interstitial O at the coincidence interface of B20 CoSi(001) with bcc Ta(110), one impurity atom per 1.15 nm², near-coincidence match of 6:15 surface cells, in-plane rotation 1°, misfit accommodated by straining the tantalum 2.7% and -3.2% by r2SCAN (remark: this method missed its lab check; an idealized interface, with no sites tried inside the Ta; may not be fully relaxed; the host has moments that may be an artifact; the interface was relaxed in a higher electronic state; the conductor would break within itself first) → ΔW_sep per solute atom (Rice-Wang), solute on the Ta fracture surface, negative for embrittlement -1.29 eV, areal change in interface separation energy caused by the solute, solute left on the Ta surface -0.18 J/m²
α-Al2O3 (surface orientation (0001), no adsorbates), ordered monolayer of the amine C6H7N (R-NH2 → RNH2*, R = phenyl) by optB88-vdW on rev-vdW-DF2 geometries (remark: not checked against measurements; a small difference, which magnifies errors) → reaction energy ΔEr per molecule inserted into the monolayer (from 2.56 to 3.41 molecules/nm², negative if downhill) -2.0 eV, reaction energy ΔEr per molecule inserted into the monolayer (from 3.41 to 5.11 molecules/nm², negative if downhill) -0.9 eV
tetragonal (P42/nmc) Hf0.5Zr0.5O2 with Ce on 6.25% of the cation sites, clamped to the polar phase's (111) plane at 0% biaxial strain, in its own lowest orientation, one quasi-random Hf15Zr15Ce2O64 cell by r2SCAN (remark: the same calculation in r2SCAN+rVV10 missed its lab check; functionals disagree widely) → mean static dielectric constant at fixed strain 79.5, static κ normal to the film at fixed strain, fourfold axis about 55° off the film normal 88.5, lowest principal static dielectric constant at constant strain 19.0, intermediate principal static dielectric constant at constant strain 93.2, greatest principal value of the static relative permittivity tensor at zero strain change 126.5
C on Si's site near the interface of SiO2 on 4H-SiC(1-100), 1.1 Å into the 4H-SiC from interface 1, at a site bonded to 3 C + 1 O by r2SCAN (remark: one site in one model; one charge is only metastable; the same calculation in HSE06 missed its lab check) → trap energy ET − EV for the +1/0 transition, with EV of 4H-SiC -0.39 eV, trap energy ET − EV for the 0/-1 transition, with EV of 4H-SiC 3.00 eV, trap energy ET − EV for the 0/-2 transition, with EV of 4H-SiC 2.99 eV, trap energy ET − EV for the -1/-2 transition, with EV of 4H-SiC 2.99 eV
cubic BAs (F-43m), Ge on B's site, charge +1, no free-carrier scattering, 1e20 defects/cm³ by HSE06 (partly with r²SCAN force constants) + T-matrix and Boltzmann transport (remark: the same calculation in r2SCAN missed its lab check on dopants that give free carriers; from a small supercell, whose images affect the defect strongly) → ⟨τph-def⁻¹⟩ at 1.5 THz 0.23 ns⁻¹, ⟨τph-def⁻¹⟩ at 2 THz 0.90 ns⁻¹, ⟨τph-def⁻¹⟩ at 3 THz 13 ns⁻¹, ⟨τph-def⁻¹⟩ at 4 THz 130 ns⁻¹, ⟨τph-def⁻¹⟩ at 6 THz 51 ns⁻¹, ⟨τph-def⁻¹⟩ at 8 THz 21 ns⁻¹
a shorted capacitor of tetragonal (P4mm) KNbO3 (001) between LaO-ended LaNiO3(001) electrodes, 17 cation planes thick, ending in NbO2, cubic perovskite LaNiO3 strained to fit the film, abrupt single-domain model, planes counted from the interface that the polarization points away from by r²SCAN+rVV10 (remark: not checked against measurements) → layer-projected DOS at the Fermi energy, cation layer 13 0.79 per eV per cation, layer-projected DOS at the Fermi energy, cation layer 14 0.0085 per eV per cation, layer-projected DOS at the Fermi energy, cation layer 15 0.49 per eV per cation, layer-projected DOS at the Fermi energy, cation layer 16 0.0056 per eV per cation, layer-projected DOS at the Fermi energy, cation layer 17 0.48 per eV per cation
amorphous indium-zinc oxide (1:1 In:Zn), O atom (neighbours Zn at 1.96 Å (which has 4 O), In at 2.03 Å (5 O), In at 2.13 Å (5 O); 2.53 Å from the defect) at an O vacancy (charge +2; the missing O was bonded to 4 In; nearest metals In at 2.1 Å, In at 2.3 Å, In at 2.6 Å, In at 2.7 Å and Zn at 3.0 Å), broadening = 1 eV, energy calibrated to expt. ZnO peak by LAK with a full core hole on r²SCAN geometries (remark: such values missed their lab check; a learned potential made the glass; includes a lasting rearrangement of the glass) → rising-edge energy at 0.25 Mb in the O K-edge absorption spectrum 530.72 eV, intensity-weighted mean energy of the O K-edge absorption (528–548 eV) 538.24 eV, oxygen K-edge absorption peak energy (1st of 2 peaks) 536.3 eV, energy of the 2nd of 2 maxima in the oxygen K-edge X-ray absorption spectrum 539.9 eV
isolated system of one neutral magnesium atom and one neutral scandium atom, head-on impact, CM-frame energies, lowest electronic state obtained by scalar-relativistic CCSD(T) (remark: not checked against measurements) → minimum internuclear distance at a collision energy of 3 eV 2.019 Å, minimum internuclear distance at a collision energy of 10 eV 1.559 Å, minimum internuclear distance at a collision energy of 30 eV 1.230 Å, minimum internuclear distance at a collision energy of 300 eV 0.628 Å, minimum internuclear distance at a collision energy of 1000 eV 0.4189 Å, minimum internuclear distance at a collision energy of 3000 eV 0.2596 Å
a-InGaZnO (In:Ga:Zn = 2:1:3), O atom (bonded to 2 In and 1 Zn; 1.65 Å from the defect) at interstitial H (charge +1; as a hydroxyl; nearest metals Zn at 2.5 Å, In at 2.7 Å, In at 2.7 Å, In at 2.7 Å and Zn at 2.9 Å) by r2SCAN (remark: such values missed their lab check; a learned potential made the glass; includes a lasting rearrangement of the glass) → ¹⁷O C_Q -3.87 MHz, EFG tensor asymmetry 0.89
amorphous InGaZnO4, O atom (bonded to 1 Ga and 2 Zn; 3.18 Å from the defect) at an O vacancy holding one H (charge +1; as H on metal; the missing O was bonded to 3 In and 1 Zn; nearest metals Zn at 1.8 Å, In at 2.2 Å, In at 2.3 Å, In at 2.5 Å and Zn at 3.0 Å) by r2SCAN (remark: such values missed their lab check; a learned potential made the glass) → ¹⁷O C_Q 3.23 MHz, EFG tensor asymmetry 0.11
the reaction OH* → H* + O* on Mo(110) precovered with 10.7 O per nm², 1.12 nm² cell by harmonic transition-state theory on r²SCAN+rVV10//rev-vdW-DF2 (remark: the same calculation in rev-vdW-DF2 missed its lab check on clean surfaces' barriers; the layer has a lower arrangement that the search missed) → log10 of the forward rate coefficient in s⁻¹ at 200 °C 0.9, log10 of the forward rate coefficient in s⁻¹ at 300 °C 3.0, log10 of the forward rate coefficient in s⁻¹ at 400 °C 4.6
Al(CH3)Cl* dissociation into AlCl* and CH3* on W(110) by optB88-vdW//rev-vdW-DF2 (remark: this method puts whole depositions too far uphill; a bond is so stretched that an adsorbate may be little more than its pieces) → ΔEr (each adsorbed species calculated separately) -0.21 eV
a-InGaZnO (In:Ga:Zn = 3:1:1), O atom (neighbours In at 2.10 Å (which has 5 O), In at 2.16 Å (4 O), In at 2.26 Å (6 O), In at 2.45 Å (6 O); 2.27 Å from the defect) at an O vacancy (charge +2; the missing O was bonded to 3 In; nearest metals In at 2.1 Å, In at 2.2 Å, In at 2.3 Å, In at 3.2 Å and In at 3.3 Å) by r²SCAN ΔSCF (remark: not checked against measurements; a learned potential made the glass; without the cell's charged background, about 0.2 eV higher per unit of positive charge) → O 1s binding energy relative to the average for oxygen in the defect-free film 0.22 eV
amorphous Ga-Zn oxide (Ga:Zn = 2:1), O atom (neighbours Ga at 1.85 Å (which has 4 O), Zn at 1.94 Å (4 O), Zn at 2.09 Å (4 O), Zn at 2.14 Å (2 O); 2.93 Å from the defect) at an O vacancy (charge 0; the missing O was bonded to 1 Ga and 2 Zn; nearest metals Zn at 1.3 Å, Ga at 1.8 Å, Zn at 2.8 Å, Ga at 3.0 Å and Zn at 3.1 Å) by r²SCAN ΔSCF (remark: not checked against measurements; a learned potential made the glass; includes a lasting rearrangement of the glass) → O 1s binding energy relative to the average for oxygen in the defect-free film 0.01 eV
α-cristobalite SiO2(101) with 4.9 single silanols per nm², reaction O-SiMe2(NMe2)* + O → O-SiMe2(NMeCH2)* + OH (hydrogen abstraction by a radical; following O-H* + SiMe2(NMe2)2 → O-SiMe2(NMe2)* + HNMe2; the grafted Si is bonded to one O of the surface), 1.63 nm² cell by r²SCAN+rVV10 (remark: not checked against measurements) → ΔE_rxn from the separated reactants to the separated products -0.53 eV
AlMe2Cl adsorbed on hydroxylated bixbyite In2O3(111), with 3.4 bridging OH per nm², undissociated, 0.56 molecules/nm² by RPA@PBEsol//r²SCAN+rVV10 (remark: not checked against measurements; counts from the monomer, though the vapour can be largely dimers; at best metastable, as a reacted form is lower in r2SCAN+rVV10) → E_ads (negative for stable adsorption) -2.38 eV
Ge(100)-(2×1):H,OH (one of each per dimer, OH at the same end of every dimer in a row), band of the O-H stretch of OH bonded to Ge (one mode per cell) at the reacting site after the step O-H* + Hf(NEtMe)4 → O-Hf(NEtMe)3* + HNEtMe, simulation cell of 1.3 nm² by rev-vdW-DF2 (remark: the product may have lower forms) → mean bond distance of the stretching bonds 0.979 Å
aqueous [Mo(H2O)6]³⁺, octahedral, quartet by ωB97M-V/SMD//B3LYP-D4 with 12 explicit outer waters → average total IAO charge on the outer-sphere water molecules 0.92 e
isolated system of one neutral cadmium atom and one neutral lutetium atom, lowest-energy state found, with respect to the isolated atoms by scalar-relativistic Hartree-Fock (remark: not checked against measurements) → interaction energy at a separation of 0.4 Å 7662.7 eV, interaction energy at a separation of 0.45 Å 5292.5 eV, interaction energy at a separation of 0.5 Å 3721.2 eV, interaction energy at a separation of 0.6 Å 1992.5 eV, interaction energy at a separation of 0.7 Å 1137.8 eV, interaction energy at a separation of 0.8 Å 666.2 eV
Mo3Si (No. 223), randomly distributed Si_Mo substitutional defects, c = 6.2/100 per lattice site, or 8% relative to Mo sites only by PBEsol → crystal density 8.73 g/cm3, volume dilatation referred to a perfect lattice of as many sites (uncertain by no less than 0.5 percentage points) -0.3 %
reaction Ti(CH3CH(CH3)OH)(CH3CH(CH3)O)(NH)* → Ti(CH3CH(CH3)O)(NH)* + CH3CH(CH3)OH* on N/Ti-terminated TiN(100) by rev-vdW-DF2 (remark: this method puts whole depositions too far uphill) → ΔEr (each adsorbed species calculated separately) 0.21 eV
Nb (Im-3m), interstitial C, most stable site, C next to 6 Nb, C taken from CH4 with release of H2 by RPBE on rescaled r²SCAN geometries (remark: the same calculation in r2SCAN missed its lab check on heats of solution) → solution energy without ZPE correction 0.53 eV, ZPE-corrected solution energy (ZPE from r2SCAN) -0.01 eV
dissociative electron capture by SiCl3(NiPr2) in the gas phase giving SiCl3 + NiPr2⁻ by ωB97M-V//ωB97X-D3(BJ) (remark: not checked against measurements) → Eth (thermochemical, 0 K) 3.45 eV
dissociation of adsorbed CH3NH2 into adsorbed CH3NH and H on the Al/Ir-terminated IrAl(110) surface by r²SCAN+rVV10//rev-vdW-DF2 (remark: not checked against measurements) → ΔEr (each adsorbed species calculated separately) -0.14 eV
Si–Ge oxidation reaction between HO2⁻ and the Si(GeH3)(OH)2–GeH3 molecular cluster model of SiGe in aqueous solution, 3 extra explicit H2O, [etchant] = 1 M, multistep oxidation pathway by PBE0-D3(BJ)/SMD//B3LYP-D4 (remark: this method missed its lab check; the change with temperature is unreliable; ωB97M-V's barriers for Ge and SiGe are far above those from measured etch rates) → log10 of the per-bond transition state theory rate in s⁻¹ at 80 °C in 1 M etchant 6.2
a-InGaZnO (In:Ga:Zn = 2:1:1), O atom (bonded to 2 In and 2 Ga; 3.54 Å from the defect) at interstitial H (charge -1; as a hydroxyl; nearest metals Ga at 2.4 Å, Zn at 2.5 Å, In at 2.6 Å, Zn at 2.7 Å and Ga at 3.1 Å) by r2SCAN (remark: such values missed their lab check; a learned potential made the glass; metals trap two of the electrons, and in HSE06 such forms are almost never as stable as charge +1; includes a lasting rearrangement of the glass) → ¹⁷O C_Q 2.09 MHz, EFG tensor asymmetry 0.72
(10-14) surface of NiCl2, reaction Ni(HCOO)* + Cl* → Ni vacancy + NiCl(HCOO)(g) at a top Ni atom (originally bonded to 5 Cl), cell area 1.44 nm² by r²SCAN+rVV10 (remark: not checked against measurements) → ΔE_des of the etch product 3.28 eV
HCOOH on the clean rutile SnO2(110) surface, undissociated, 0.78 molecules/nm² by ωB97M-V//r²SCAN+rVV10 (remark: depends on the slab's thickness; at best metastable, as a reacted form is lower in r2SCAN+rVV10) → E_ads (negative for stable adsorption) -1.53 eV
the aqueous cleavage of the Si-O bond of SiH(SiH3)2-OH (a cluster model of silicon) by HF2⁻, 3 further explicit waters, etchant at 1 mol/L, associative path by B3LYP-D4/C-PCM (remark: this method missed its lab check) → Gibbs free energy increase at 25 °C between the two points that define the ωB97M-V barrier 61.4 kJ mol⁻¹
gaseous dicobalt hexacarbonyl tert-butylacetylene (CCTBA), C atom (bonded to 2 C and 2 Co), isolated molecule by HSE06 ΔSCF on r²SCAN+rVV10 geometries → C 1s core ionization energy (vacuum-level reference, calibrated using one measured peak) 290.28 eV, XPS chemical shift of C 1s vs. C bonded to 4 H in CH4(g) -0.56 eV
amorphous SiN:H containing 20 at.% hydrogen (modeled as Si44N62H26), reaction Si-H + CH3OH → Si-OCH3 + H2 of one molecule with one Si-H bond, for one representative 1.47 Å bond, attacked Si with Si–H 1.47 Å and Si–N 1.70, 1.73 and 1.78 Å, leaving H bonded to 1 Si by r²SCAN+rVV10 (remark: barely checked against measurements; the glass is a bond-switching model; probably about 0.2 eV too low, to judge by coupled cluster on molecules) → saddle-point energy (isolated molecule + pristine glass taken as zero) 1.96 eV, barrier height from the molecule's lowest-energy configuration adjacent to the bond 1.55 eV
aqueous cleavage of the Hf-O bond of Hf(OH)3-OAl(OH)2(H2O) (a cluster model of doped or mixed HfO2) by HF2⁻, 3 added explicit waters, c(etchant) = 1 mol/L, via initial addition of the new group to the metal by ωB97M-V/C-PCM//B3LYP-D4 (remark: this method missed its lab check; includes the metal's uptake of water; the metal may hold too few waters; forms with a further bridge, which can be much lower, were left out) → G_rel of the product complex (25 °C, reference: infinitely separated reactants) -166.7 kJ mol⁻¹